Relaxed structures from a DFT study of Al(iPr-amd)Cl adsorbed on Al/Cu-terminated θ-CuAl2(101)

They can include metastable forms and reference structures, such as a clean host or a free molecule. Learned potentials proposed many of the starting structures, and made any amorphous part.

A slab (Al65C8ClCu32H17N2), relaxed in rev-vdW-DF2 with the first 40 atoms held:
125
Lattice="14.366 0 0 -5.9777 13.0633 0 0 0 25" pbc="T T F"
Al 4.841 0.175 6
Al 9.481 1.808 6
Al -0.245 3.441 6
Al 4.395 5.074 6
Al 9.035 6.707 6
Al -0.691 8.339 6
Al 3.949 9.972 6
Al 8.589 11.605 6
Cu 0.677 1.055 6.348
Cu 5.317 2.688 6.348
Cu 9.958 4.321 6.348
Cu 0.232 5.954 6.348
Cu 4.872 7.587 6.348
Cu 9.512 9.22 6.348
Cu -0.214 10.852 6.348
Cu 4.426 12.485 6.348
Al 12.49 0.901 6.696
Al 2.764 2.534 6.696
Al 7.404 4.167 6.696
Al -2.322 5.8 6.696
Al 2.318 7.433 6.696
Al 6.958 9.066 6.696
Al -2.768 10.699 6.696
Al 1.872 12.332 6.696
Al 7.045 1.556 7.896
Al 11.685 3.189 7.896
Al 1.959 4.822 7.896
Al 6.599 6.455 7.896
Al -3.127 8.088 7.896
Al 1.513 9.721 7.896
Al 6.153 11.353 7.896
Al -3.573 12.986 7.896
Cu 4.492 1.402 8.244
Cu 9.132 3.035 8.244
Cu -0.594 4.668 8.244
Cu 4.046 6.301 8.244
Cu 8.686 7.934 8.244
Cu -1.04 9.567 8.244
Cu 3.6 11.2 8.244
Cu 8.24 12.833 8.244
Al 10.032 0.641 8.587
Al 0.308 2.28 8.585
Al 4.955 3.917 8.581
Al 9.576 5.54 8.584
Al -0.146 7.177 8.587
Al 4.511 8.807 8.579
Al 9.154 10.431 8.6
Al -0.575 12.083 8.57
Al 2.753 2.496 9.747
Al -2.348 5.74 9.744
Al 2.303 7.374 9.75
Al 12.469 0.853 9.759
Al 7.383 4.115 9.771
Al 6.933 9.012 9.765
Al -2.778 10.68 9.761
Al 1.854 12.285 9.754
Cu 3.64 0.11 10.134
Cu 8.27 1.729 10.146
Cu -1.454 3.355 10.144
Cu 2.752 9.888 10.134
Cu 7.373 11.531 10.139
Cu 3.195 4.986 10.155
Cu 7.823 6.626 10.153
Cu -1.897 8.292 10.201
Al 5.718 1.529 10.514
Al 10.359 3.151 10.504
Al 0.657 4.745 10.494
Al 5.27 6.414 10.501
Al 9.91 8.031 10.507
Al 0.213 9.694 10.5
Al 4.823 11.317 10.495
Al -4.893 12.974 10.486
Al 9.945 0.577 11.647
Al 9.512 5.466 11.636
Al -0.183 7.071 11.572
Al 4.434 8.753 11.641
Al 9.081 10.402 11.56
Al -0.636 12.015 11.625
Al 0.228 2.214 11.653
Al 4.88 3.842 11.657
Cu 7.429 0.347 12.035
Cu 12.062 1.972 12.032
Cu 2.354 3.591 12.043
Cu 6.983 5.239 12.044
Cu -2.734 6.844 11.987
Cu 1.921 8.497 12.009
Cu 6.553 10.144 12.04
Cu -3.154 11.82 12.012
Al 12.034 4.468 12.35
Al 2.306 6.1 12.344
Al 6.894 7.733 12.332
Al 1.92 11.026 12.323
Al 6.443 12.633 12.322
Al 2.749 1.204 12.35
Al 7.395 2.848 12.356
Al -2.869 9.378 12.399
H -0.398 8.992 13.672
H 0.245 0.04 14.339
Al -2.919 11.594 14.341
H 9.659 7.617 14.483
N -2.867 9.56 14.499
C -0.497 9.018 14.77
H -2.128 7.617 14.941
H 7.73 10.837 14.936
C -4.179 9.614 15.004
H 8.289 8.613 15.073
H -0.22 10.029 15.11
H 0.231 8.302 15.176
C 9.357 8.392 15.206
C -1.905 8.664 15.226
N -4.546 10.861 15.161
C 8.428 12.829 15.387
H 13.41 0.151 15.645
C 8.49 11.319 15.584
Cl -1.712 12.588 15.806
H 0.785 0.267 16.026
H 9.497 7.976 16.216
C -2.013 8.826 16.743
H -1.822 9.87 17.032
C 8.232 10.947 17.046
H -2.993 8.528 17.14
H -1.256 8.192 17.227
H 8.235 9.861 17.208
H 7.25 11.331 17.356
H 9.001 11.398 17.692

A slab (Al65C8ClCu32H17N2), relaxed in rev-vdW-DF2 with the first 40 atoms held:
125
Lattice="14.366 0 0 -5.9777 13.0633 0 0 0 25" pbc="T T F"
Al 4.841 0.175 6
Al 9.481 1.808 6
Al -0.245 3.441 6
Al 4.395 5.074 6
Al 9.035 6.707 6
Al -0.691 8.339 6
Al 3.949 9.972 6
Al 8.589 11.605 6
Cu 0.677 1.055 6.348
Cu 5.317 2.688 6.348
Cu 9.958 4.321 6.348
Cu 0.232 5.954 6.348
Cu 4.872 7.587 6.348
Cu 9.512 9.22 6.348
Cu -0.214 10.852 6.348
Cu 4.426 12.485 6.348
Al 12.49 0.901 6.696
Al 2.764 2.534 6.696
Al 7.404 4.167 6.696
Al -2.322 5.8 6.696
Al 2.318 7.433 6.696
Al 6.958 9.066 6.696
Al -2.768 10.699 6.696
Al 1.872 12.332 6.696
Al 7.045 1.556 7.896
Al 11.685 3.189 7.896
Al 1.959 4.822 7.896
Al 6.599 6.455 7.896
Al -3.127 8.088 7.896
Al 1.513 9.721 7.896
Al 6.153 11.353 7.896
Al -3.573 12.986 7.896
Cu 4.492 1.402 8.244
Cu 9.132 3.035 8.244
Cu -0.594 4.668 8.244
Cu 4.046 6.301 8.244
Cu 8.686 7.934 8.244
Cu -1.04 9.567 8.244
Cu 3.6 11.2 8.244
Cu 8.24 12.833 8.244
Al 10.033 0.634 8.593
Al 0.314 2.286 8.569
Al 4.949 3.905 8.589
Al 9.587 5.546 8.588
Al -0.133 7.182 8.581
Al 4.49 8.806 8.584
Al 9.143 10.439 8.591
Al -0.58 12.074 8.579
Al 12.468 0.881 9.745
Al 6.933 8.999 9.738
Al 2.748 2.486 9.751
Al 7.38 4.117 9.765
Al -2.332 5.766 9.751
Al 2.297 7.382 9.767
Al -2.781 10.642 9.763
Al 1.846 12.279 9.762
Cu 3.642 0.09 10.138
Cu 8.262 1.734 10.141
Cu -1.455 3.379 10.136
Cu 3.188 4.991 10.141
Cu 7.828 6.62 10.148
Cu -1.893 8.253 10.158
Cu 2.742 9.897 10.156
Cu 7.389 11.544 10.179
Al 5.72 1.527 10.507
Al 10.35 3.183 10.474
Al 0.633 4.8 10.51
Al 5.276 6.408 10.506
Al 9.93 8.025 10.504
Al 0.185 9.681 10.498
Al 4.833 11.315 10.515
Al -4.87 12.937 10.502
Al 9.978 0.603 11.566
Al 0.257 2.198 11.566
Al 4.435 8.73 11.617
Al 9.092 10.352 11.616
Al -0.658 12.018 11.643
Al 4.871 3.84 11.655
Al 9.497 5.484 11.67
Al -0.203 7.109 11.66
Cu 7.443 0.346 12.031
Cu 12.078 2.019 11.995
Cu 2.345 3.609 12.023
Cu 6.975 5.235 12.04
Cu -2.732 6.857 12.047
Cu 1.9 8.508 12.039
Cu 6.559 10.106 11.974
Cu -3.173 11.769 12.034
Al 2.809 1.226 12.316
Al 2.333 6.119 12.338
Al 1.789 10.999 12.341
Al 7.406 2.845 12.36
Al 11.986 4.46 12.35
Al 6.946 7.731 12.352
Al -2.77 9.37 12.35
Al 6.534 12.667 12.372
H 4.433 11.325 13.726
H 0.307 3.888 14.184
Al 12.004 1.737 14.321
H -4.772 12.425 14.264
N 6.59 12.825 14.466
C 4.52 11.514 14.808
C 13.789 0.222 15.001
H 6.522 10.755 14.957
H 3.931 12.41 15.058
N -0.61 1.518 15.169
C 5.972 11.677 15.229
C -5.383 12.392 15.193
H 1.449 1.956 15.268
C 0.3 3.779 15.28
H 4.078 10.65 15.326
H 8.677 11.348 15.335
C 0.499 2.328 15.696
H -0.656 4.167 15.67
H 1.113 4.403 15.677
Cl 10.51 2.294 15.75
H -4.737 12.709 16.02
C 6.058 11.908 16.739
H 5.531 12.833 17.017
H 7.094 11.975 17.102
C 0.527 2.199 17.224
H 5.578 11.068 17.261
H 0.664 1.159 17.551
H -0.417 2.57 17.649
H 1.353 2.799 17.631

A slab (Al65C8ClCu32H17N2), relaxed in rev-vdW-DF2 with the first 40 atoms held:
125
Lattice="14.366 0 0 -5.9777 13.0633 0 0 0 25" pbc="T T F"
Al 4.841 0.175 6
Al 9.481 1.808 6
Al -0.245 3.441 6
Al 4.395 5.074 6
Al 9.035 6.707 6
Al -0.691 8.339 6
Al 3.949 9.972 6
Al 8.589 11.605 6
Cu 0.677 1.055 6.348
Cu 5.317 2.688 6.348
Cu 9.958 4.321 6.348
Cu 0.232 5.954 6.348
Cu 4.872 7.587 6.348
Cu 9.512 9.22 6.348
Cu -0.214 10.852 6.348
Cu 4.426 12.485 6.348
Al 12.49 0.901 6.696
Al 2.764 2.534 6.696
Al 7.404 4.167 6.696
Al -2.322 5.8 6.696
Al 2.318 7.433 6.696
Al 6.958 9.066 6.696
Al -2.768 10.699 6.696
Al 1.872 12.332 6.696
Al 7.045 1.556 7.896
Al 11.685 3.189 7.896
Al 1.959 4.822 7.896
Al 6.599 6.455 7.896
Al -3.127 8.088 7.896
Al 1.513 9.721 7.896
Al 6.153 11.353 7.896
Al -3.573 12.986 7.896
Cu 4.492 1.402 8.244
Cu 9.132 3.035 8.244
Cu -0.594 4.668 8.244
Cu 4.046 6.301 8.244
Cu 8.686 7.934 8.244
Cu -1.04 9.567 8.244
Cu 3.6 11.2 8.244
Cu 8.24 12.833 8.244
Al 10.038 0.644 8.585
Al 0.318 2.271 8.601
Al 4.955 3.915 8.582
Al 9.59 5.541 8.593
Al -0.13 7.166 8.589
Al 4.508 8.806 8.584
Al 9.149 10.438 8.588
Al -0.59 12.08 8.581
Al 1.851 12.291 9.747
Al 12.468 0.848 9.761
Al 2.761 2.495 9.761
Al 7.383 4.122 9.758
Al -2.342 5.748 9.773
Al 2.306 7.379 9.767
Al 6.936 9.013 9.762
Al -2.795 10.655 9.795
Cu 8.278 1.727 10.139
Cu -1.453 3.366 10.147
Cu 3.194 4.995 10.143
Cu 7.827 6.626 10.149
Cu -1.89 8.252 10.136
Cu 2.747 9.89 10.139
Cu 7.376 11.527 10.144
Cu 3.626 0.113 10.174
Al 5.724 1.54 10.516
Al 10.361 3.159 10.507
Al 0.65 4.795 10.5
Al 5.274 6.423 10.508
Al 9.919 8.036 10.495
Al 0.197 9.684 10.516
Al 4.825 11.325 10.505
Al -4.891 12.944 10.515
Al 0.271 2.226 11.577
Al 9.061 10.367 11.599
Al -0.627 12.024 11.592
Al 9.957 0.583 11.654
Al 4.878 3.85 11.66
Al 9.515 5.477 11.653
Al -0.204 7.109 11.651
Al 4.434 8.745 11.653
Cu 7.432 0.359 12.042
Cu 12.078 1.975 12.024
Cu 2.367 3.601 12.02
Cu 6.982 5.252 12.039
Cu -2.737 6.872 12.044
Cu 1.91 8.508 12.034
Cu 6.537 10.141 12.033
Cu -3.18 11.78 12.055
Al 7.456 2.872 12.315
Al -2.811 9.354 12.331
Al 1.944 11.04 12.307
Al 6.486 12.638 12.35
Al 12.04 4.478 12.355
Al 2.32 6.104 12.358
Al 6.952 7.75 12.355
Al 2.705 1.209 12.511
H 0.255 1.572 14.141
H -0.425 10.342 14.185
Al -3.313 12.05 14.403
H 5.908 1.728 14.522
N 2.816 0.98 14.671
H 2.2 2.989 14.996
C 4.122 0.767 15.13
H 4.659 2.846 15.135
H 0.489 12.481 15.132
C 0.513 1.663 15.207
N -1.616 12.544 15.236
C 5.119 1.863 15.29
C -0.32 10.481 15.272
C 1.986 1.987 15.418
H -0.114 2.465 15.624
H 0.629 10.017 15.575
H 0.248 0.714 15.698
C -0.335 11.957 15.654
H -1.144 9.947 15.772
Cl -4.597 11.036 15.781
H 5.618 1.837 16.269
C 2.297 1.975 16.916
H 3.321 2.298 17.146
C -0.171 12.112 17.171
H 2.142 0.967 17.332
H 1.612 2.664 17.432
H 5.798 0.099 17.491
H 0.785 11.67 17.486
H -0.986 11.587 17.692

A slab (Al65C8ClCu32H17N2), relaxed in rev-vdW-DF2 with the first 40 atoms held:
125
Lattice="14.366 0 0 -5.9777 13.0633 0 0 0 25" pbc="T T F"
Al 4.841 0.175 6
Al 9.481 1.808 6
Al -0.245 3.441 6
Al 4.395 5.074 6
Al 9.035 6.707 6
Al -0.691 8.339 6
Al 3.949 9.972 6
Al 8.589 11.605 6
Cu 0.677 1.055 6.348
Cu 5.317 2.688 6.348
Cu 9.958 4.321 6.348
Cu 0.232 5.954 6.348
Cu 4.872 7.587 6.348
Cu 9.512 9.22 6.348
Cu -0.214 10.852 6.348
Cu 4.426 12.485 6.348
Al 12.49 0.901 6.696
Al 2.764 2.534 6.696
Al 7.404 4.167 6.696
Al -2.322 5.8 6.696
Al 2.318 7.433 6.696
Al 6.958 9.066 6.696
Al -2.768 10.699 6.696
Al 1.872 12.332 6.696
Al 7.045 1.556 7.896
Al 11.685 3.189 7.896
Al 1.959 4.822 7.896
Al 6.599 6.455 7.896
Al -3.127 8.088 7.896
Al 1.513 9.721 7.896
Al 6.153 11.353 7.896
Al -3.573 12.986 7.896
Cu 4.492 1.402 8.244
Cu 9.132 3.035 8.244
Cu -0.594 4.668 8.244
Cu 4.046 6.301 8.244
Cu 8.686 7.934 8.244
Cu -1.04 9.567 8.244
Cu 3.6 11.2 8.244
Cu 8.24 12.833 8.244
Al 10.042 0.651 8.58
Al 0.294 2.274 8.584
Al 4.939 3.913 8.588
Al 9.596 5.541 8.58
Al -0.128 7.164 8.601
Al 4.512 8.818 8.568
Al 9.139 10.439 8.587
Al -0.584 12.076 8.585
Al 2.739 2.473 9.738
Al 1.862 12.296 9.746
Al 12.468 0.849 9.771
Al 7.389 4.109 9.754
Al -2.348 5.745 9.767
Al 2.308 7.41 9.758
Al 6.94 9.019 9.754
Al -2.79 10.648 9.758
Cu 3.631 0.086 10.14
Cu 7.836 6.621 10.136
Cu -1.909 8.263 10.139
Cu 2.748 9.91 10.128
Cu 7.377 11.525 10.146
Cu 8.281 1.721 10.156
Cu -1.456 3.36 10.153
Cu 3.186 5.029 10.206
Al 5.742 1.478 10.495
Al 10.357 3.148 10.502
Al 0.629 4.769 10.511
Al 5.298 6.428 10.502
Al 9.908 8.048 10.495
Al 0.189 9.71 10.481
Al 4.825 11.327 10.514
Al -4.9 12.945 10.5
Al 0.23 2.198 11.639
Al 4.908 3.809 11.566
Al 9.518 5.485 11.644
Al -0.202 7.138 11.562
Al 4.449 8.75 11.616
Al 9.051 10.372 11.647
Al -0.664 12.013 11.65
Al 9.965 0.576 11.658
Cu 7.44 0.324 12.044
Cu 12.068 1.973 12.044
Cu 2.351 3.577 11.982
Cu 7.003 5.233 12.018
Cu -2.728 6.876 12.041
Cu 1.929 8.551 11.989
Cu 6.535 10.145 12.036
Cu -3.197 11.764 12.03
Al 2.746 1.19 12.334
Al 7.392 2.834 12.347
Al 11.982 4.466 12.334
Al 7.003 7.76 12.324
Al -2.839 9.362 12.323
Al 1.856 10.999 12.344
Al 2.201 6.111 12.438
Al 6.503 12.645 12.356
H 4.711 5.567 13.87
Al 2.137 8.405 14.315
H -0.646 9.961 14.315
N 2.155 6.351 14.511
H 2.994 3.671 14.555
H 0.185 4.48 14.583
H 4.743 7.072 14.833
C 4.558 5.989 14.878
C 0.844 6.462 15.033
H -1.576 7.741 15.032
H -1.104 5.577 15.175
N 0.519 7.721 15.174
C -0.048 5.293 15.286
C 3.165 5.668 15.403
C -0.816 9.732 15.378
C 2.975 4.16 15.544
H 5.32 5.541 15.532
C -0.781 8.229 15.631
H -1.795 10.148 15.656
Cl 3.351 9.359 15.803
H 2.039 3.883 16.044
H -0.039 10.241 15.971
H 3.803 3.746 16.138
H 0.095 4.907 16.308
H 3.053 6.144 16.396
C -0.987 7.918 17.116
H -0.998 6.839 17.319
H -1.948 8.334 17.448
H -0.185 8.378 17.712
